Calculated properties

formula; space group; method; remark; result
CaNb2S6; P1, #1; r2SCAN; -; "theoretical density 3.31 g/cm³; decomposition energy ΔEd (compound minus competing phases) 63 meV per atom; cohesive energy 4.94 eV atom⁻¹; density of states at the Fermi level 0.23 per eV per atom"
YAu2O4; C2/c; r2SCAN; with spin-orbit coupling; decomposition energy ΔEd (compound minus competing phases) 41 meV per atom